Crystal & Space group & System & Method & Remark & Result \\
\hline
diamond cubic Si & Fd$\bar{3}$m & Au on a lattice site, charge 0, spin 1/2, about C1 symmetry, nucleus: Si with 4 Si at 2.35 to 2.36 Å, 7.79 Å from the atom with the most spin & DFT-HSE06 & not the lowest state that a search found; the ground state is unsure & ∫(ρ↑ − ρ↓) dV over the atom's Voronoi cell 0.031 electrons; N$_s$↑ − N$_s$↓ in the atom's PAW sphere 0.002 electrons; atomic p spin population ρ$_p$ (PAW sphere) 0.012 electrons; atomic d spin population ρ$_d$ (PAW sphere) 0.001 electrons \\
4H-SiC & P6$_3$mc & interstitial Fe atom, 4H polytype, charge 0, spin 1, about C3v symmetry, nucleus: C with 4 Si at 1.81 to 1.96 Å and 1 Fe at 2.05 Å, 2.05 Å from the atom with the most spin, mean of 3 alike & r2SCAN on HSE06 geometries & - & ∫(ρ↑ − ρ↓) dV over the atom's Voronoi cell 0.017 electrons \\